Calculations on the (001) surface of Bi4Cu4W7O29(SeO3) (P1) with r²SCAN yield a surface formation energy of 0.54 J/m2.

With r²SCAN, we obtain for Cd₂SiTe₄ (001) (I-4) a surface formation energy of 0.35 J/m2.